Computed values

According to GGA-PBE, CoIr [C2/m] has a net magnetic moment of 0.8 μB per atom.

According to LDA, inverse Heusler Mn₂CoSi [F-43m, #216] (remark: doubtful) has a net magnetic moment of 0.7 μB per atom.

According to r²SCAN, Fe₃CoPdNi [Cm, #8] has a net magnetic moment of 1.9 μB per atom.

At the GGA-PBEsol level, a slab cut parallel to the (001) plane of CoFe (approximately 8 Å thick, {110} in cubic notation) shows a net magnetic moment of 2.2 μB per atom.

According to r²SCAN, CoPt(11-20) [R-3m, #166] (t_film = 5.3 Å) has a net magnetic moment of 1.2 μB per atom.

According to revPBE, KFe₂As₂(101) [I4/mmm, #139] (t_film = 7.1 Å) has a net magnetic moment of 0.6 μB per atom.

According to rev-vdW-DF2, MnHgSeTe [P3m1, #156] (remark: not the ground state) has a net magnetic moment of 1.2 μB per atom.

According to GGA-PBEsol, TiVO4 [Pc] has a net magnetic moment of 0.2 μB per atom.